Computed values

C12H10Li2N4O10 in P21/m by r²SCAN+rVV10 → calculated direct band gap 2.78 eV
Cu₃PSe₄ in I4̄2m, No. 121 by r2SCAN meta-GGA → effective mass of electrons in the (001) plane 0.34 mₑ, electron effective mass along [001] 0.43 mₑ
CaCr₃O(PO₄)₃ in P2₁/m, No. 11 by r²SCAN+U → electron density-of-states effective mass 4.6 mₑ, Nc at room temperature 2.5e+20 cm^-3, gap to the next-higher conduction band in the same spin channel 0.59 eV, separation between Ec↑ and Ec↓ 0.00 eV, hole effective mass 9.6 mₑ, mh* (DOS) 7.5 mₑ
K₃PaV₂S₆ in C2/m, No. 12 by r2SCAN meta-GGA → energy offset ΔE to the next same-spin valence band 0.00 eV
huntite CaMg₃(CO₃)₄ by r²SCAN+SOC → spin splitting of the valence band 0.00 meV, magnitude of the conduction-band spin splitting 0.00 meV
SrCd2O3 in Immm by r²SCAN shifted to the HSE06 gap → calculated energy difference ΔE (absorption onset minus band gap) 0.83 eV, direct-transition absorption onset at α = 10 × 10⁴ cm⁻¹ 3.36 eV, absorption coefficient at 589 nm from direct transitions 0.00 per μm, ideal PCE at 0.5 μm absorber thickness (direct transitions only) 5.6 %
Sr₂CaRh₄Sn₃ in P4̄m2, No. 115 by r2SCAN meta-GGA → hyperbolic spectral bandwidth Δ(ħω) 0.00 eV, average imaginary part of the interband relative permittivity (800–2500 nm) 34
CaHg₂Br₆ in C2/c, No. 15 by r²SCAN+rVV10 → nearest-neighbour Hg–Br distance 2.58 Å, nearest-neighbour Ca–Br distance 2.85 Å
Pt₈In in I4/mmm, No. 139 by r2SCAN meta-GGA → calculated E_gap 0.00 eV
MgZnPo₂ in I4̄2d, No. 122 by HSE06 hybrid DFT → calculated direct band gap 1.19 eV, calculated fundamental gap including spin–orbit effects 0.35 eV, calculated min. direct gap (incl. SOC) 0.35 eV
Ag₅Zn₂Al₂ in P1̄, No. 2 by r2SCAN meta-GGA → DOS(EF) 0.24 per eV per atom
ScZr₂Zn₅ in I4/mmm, No. 139 by r2SCAN meta-GGA → calculated E_gap 0.00 eV